DFT results

Ge3SeTe2 [Pmmn], biaxially strained by +2% in the (100) plane / HSE12 / calculated E_g (direct) 0.988 eV
KSbTe2 [R3m] / DFT-PBEsol / calculated E_g (direct) 1.197 eV
Mg2Al2CdS6 [C2/m] / DFT-PBEsol / calculated E_g (direct) 1.693 eV
Ag3AsSe3 [R3c], biaxially strained by -0.75% in the (0001) plane / mBJ / calculated E_g (direct) 1.599 eV
CCl3F3Pb [C2/m] / HSE06+D3 / calculated E_g (direct) 3.928 eV
Cs2PbHgCl6 [Fm-3m], -3.6% uniaxial strain along [111] / TASK / calculated E_g (direct) 2.998 eV
BeCdSiO4 [I-4] / hybrid DFT (HSE06) / calculated E_g (direct) 5.324 eV / harmonic mean of the directional hole effective masses 1.775 m0 / G_H 59.34 GPa / E_VRH 153.2 GPa / elastic tensor component C11 223.9 GPa / elastic tensor component C12 105.3 GPa
WSnO4 [Pnna], +1.5% shear strain between [001] and [100] / HSEsol / calculated E_g (direct) 2.185 eV [expt.: unstrained WSnO4 (β, cubic, P213): band gap = 2.6 eV]
BaAgAlF6 [P312], at 3 GPa / hybrid DFT (HSE06) / calculated E_g (direct) 5.151 eV / median energy of optical transitions 16.76 eV
SiSe2 (silicon diselenide) [P-3m1], -1% uniaxial deformation along [11-20] / HSE06+D3 / calculated E_g (direct) 1.910 eV / energy relative to the unstrained structure 1.030 meV atom⁻¹ / uniaxial tensile stress (negative in compression) -1.680 GPa
PbGe2SSe2 [P3m1] / hybrid DFT (HSE06) / calculated E_g (direct) 0.318 eV / harmonic mean of the directional hole effective masses 0.092 m0
PbAt2 [P63mc] / RS-DDH / calculated E_g (direct) 2.185 eV
Na2MgZrSeS3 [Pm] / hybrid DFT (HSE06) / calculated E_g (direct) 1.737 eV / harmonic mean of the directional hole effective masses 0.613 m0
beta-silver aluminate / DFT-PBEsol / calculated E_g (direct) 0.959 eV
Mg2HfZrN4 [P2/m], biaxially strained by +2% in the (001) plane / MGGAC / calculated E_g (direct) 1.737 eV
2H-cesium nickel fluoride, alternating spin-up and spin-down (0001) planes / MGGAC / calculated E_g (direct) 4.185 eV
PbAs2O6 [P-31m], in the PbV2O6 lattice / r²SCAN0 / calculated E_g (direct) 4.769 eV
KAuH2S2 [Pm] / rSCAN / calculated E_g (direct) 1.559 eV
kyanite (Al2SiO5) [P-1], -2.4% axial strain along [100] at fixed cross-section / PBE0@PBE / calculated E_g (direct) 8.851 eV [expt.: unstrained Al2SiO5 (kyanite, P-1): band gap = 9.4 eV (300 K, normal-incidence specular reflectance)]
chalcopyrite silver gallium telluride / HSE06@PBE / calculated E_g (direct) 1.079 eV [expt.: band gap = 1.32 eV (chalcopyrite, direct)]
Cd2MgZn3S6 [Pm] / GLLB-SC / calculated E_g (direct) 3.105 eV
AgZnGaS3 [Cm], +2% equibiaxial strain in (001), other strain components zero / hybrid DFT (HSE06) / calculated E_g (direct) 1.829 eV
Sr4Hf4O11 [Amm2], on the lattice of Sr4Ti4O11 / TPSS / calculated E_g (direct) 1.046 eV
AgInTe2 (silver indium telluride) [I-42d] / N12-SX / calculated E_g (direct) 0.886 eV [expt.: smallest direct gap = 1.12 eV (300 K, absorption)]
Cd4SSeTe2 [I-42m] / hybrid DFT (HSE06) / calculated E_g (direct) 1.442 eV / median energy of optical transitions 5.501 eV
C16H8F6O6S2 [P-1], external pressure of 1 GPa / r²SCAN+D3(BJ) / calculated E_g (direct) 1.912 eV
CsSrBi [P4/nmm] / DFT-PBEsol / calculated E_g (direct) 0.835 eV
BaSc2S4O12 [P-1], on the lattice of BaSc2Se4O12 / HSEsol / calculated E_g (direct) 5.082 eV
KLiCd3O4 [Cm], in the KLiZn3O4 lattice / GW (G₀W₀@r²SCAN) / calculated E_g (direct) 2.102 eV
KAuCdS2 [P2/c], in the KAuCdSe2 lattice / hybrid DFT (HSE06) / calculated E_g (direct) 3.298 eV
B2AsBi [R3m], in the B2AsSb lattice / BEEF-vdW / calculated E_g (direct) 0.266 eV
Ba2CdSe2F2 [P-4m2] / HSE12 / calculated E_g (direct) 3.217 eV